crystal & symmetry & system & functional & remark & result \\
\hline
Pb2HfZrO6 & Fm-3m & - & SevenNet-0 (machine-learned potential) & without LO-TO splitting & highest zone-center phonon 806 cm-1 \\
BaSrZr2O6 & P4/mmm & +2% biaxial strain in the (001) plane & PBEsol & doubtful & energy relative to the unstrained cell 12.15 meV/atom \\
ordered WS0.5Se1.5 & P3m1 & uniaxial [1-100] strain of -1.5% & LDA (VWN) & - & hole mass (harmonic mean over directions) 0.837 m_e \\
MgZnW2O8 & P2 & - & PBE & - & hole mass (harmonic mean over directions) 2.338 m_e \\